Fe<sub>2</sub>NiTe<sub>2</sub>, cobalt substituting for iron in a sheet, substitution level 1/8 / PBEsol / D(E) averaged from about 0.4 eV below to about 0.4 eV above E<sub>F</sub> 0.834 states/eV per atom / spin polarization near the Fermi level -29.84 % / total magnetization of the cell 17.89 Bohr magnetons / maximum spin magnetic moment on a single atom 2.401 Bohr magnetons
purple plague (AuAl2) [Fm-3m], Ga substituting for Au, 12.5% Ga / rev-vdW-DF2 / D(E) averaged from about 0.4 eV below to about 0.4 eV above E<sub>F</sub> 0.260 states/eV per atom
WRhPt14 [P4/mmm], neutral Rh-on-Pt antisite (site 5 of 5), 32-atom cell / r²SCAN+SOC / D(E) averaged from about 0.4 eV below to about 0.4 eV above E<sub>F</sub> 1.129 states/eV per atom
ordered YbNi<sub>2</sub>As<sub>1.5</sub>P<sub>0.5</sub> [Amm2, No. 38] / HISS / D(E) averaged from about 0.4 eV below to about 0.4 eV above E<sub>F</sub> 0.309 states/eV per atom / formation energy referenced to the I4/mmm phases of YbNi<sub>2</sub>P<sub>2</sub> and YbNi<sub>2</sub>As<sub>2</sub> -0.575 meV/atom